Within r2SCAN, antiperovskite Sc3InN (Pm-3m) (+2.4% biaxial strain in the (111) plane) is found to have a D(E) averaged from about 0.2 eV below to about 0.2 eV above EF of 0.505 states/eV per atom and an average of the two in-plane principal stresses (tension taken as positive) of 5.724 GPa.
Hg8S3Se4Te (P4/mmm) was studied in PBEsol, where its theoretical Eg equals 0.00 eV.
zinc telluride (P42/mnm) (+1.5% shear strain between [110] and [001]) was studied in PBEsol, where its theoretical Eg (direct) equals 1.377 eV. As measured, unstrained ZnTe (F-43m) has a band gap of 2.26 eV (298 K).
Pt5Ga3 intermetallic (Pbam) was studied in rMS-RPBEl, where its D(E) averaged from about 0.4 eV below to about 0.4 eV above EF equals 0.294 states/eV per atom.
the lead tin sulfide PbSnS3 (Cmcm) was studied in PBEsol, where its lowest q = 0 optical phonon frequency ν_opt (minus sign if imaginary) equals 33.17 cm-1.
Within r2SCAN, CrBiSe2 (R-3m) (on the lattice of CrBiS2) is found to have a ⟨dNN⟩ of 2.511 Å and a mean Se-site bond distance (CN = 3) of 2.433 Å.
Ta2PtSi2 (Immm) was studied in PBEsol, where its average volume per atom equals 15.0 Å³ per atom.
Within EAM (force field), Ta3W (Immm) is found to have an average volume per atom of 17.4 Å³ per atom.
Within r2SCAN, Sr4Sb2Se (I4/mmm) is found to have a harmonic average of the effective mass of holes over crystal directions of 0.345 m0.
Within PBEsol, Sr2CuGaO3S (P4/nmm) (+5.4% shear strain between [001] and [110]) is found to have a harmonic average of the effective mass of holes over crystal directions of 0.871 m0, a strain-induced change in total energy of 7.817 meV per atom and a σ_shear of 3.224 GPa.
the lead magnesium chloride PbMg2Cl6 (P-31m) (+2.25% shear strain between [1-100] and [11-20]) was studied in HSE12s, where its theoretical Eg equals 5.24 eV.
Within PBEsol, the scandium indium gallium oxide Sc2InGaO6 (R3) is found to have an elastic stiffness constant C33 of 252.3 GPa, an elastic stiffness constant C44 of 72.99 GPa, a Poisson's ratio (Voigt–Reuss–Hill average) of 0.325, a longitudinal sound speed in the polycrystalline material of 7.259 km/s, a transverse wave speed cT in a polycrystalline solid of 3.699 km/s and a Debye characteristic temperature from elastic data of 547.9 K.
Within rVV10, C5FeO5 (C2/c) (+2% biaxial strain in the (001) plane, other dimensions held) is found to have a theoretical Eg of 3.39 eV.
CeYCu4In2 (P4/mmm) was studied in MACE-MPA-0 (machine-learned potential), where its modulus of rigidity (Hill average) equals 38.91 GPa, its modulus of elasticity (Hill average) equals 101.4 GPa, its elastic stiffness constant C11 equals 140.5 GPa, its elastic stiffness constant C12 equals 55.34 GPa, its elastic stiffness constant C13 equals 62.76 GPa and its elastic stiffness constant C33 equals 127.0 GPa.
GaAsO3 (R3m) was studied in PBEsol0+SOC, where its lowest q = 0 optical phonon frequency ν_opt (minus sign if imaginary) equals 220.9 cm-1.
Within r2SCAN, the strontium cobalt sulfide SrCoS2 (P4/nmm) (remark: doubtful: the cells may be in different spin or electronic states, so their differences needn't come from the stated change) is found to have an average volume per atom of 19.4 Å³ per atom.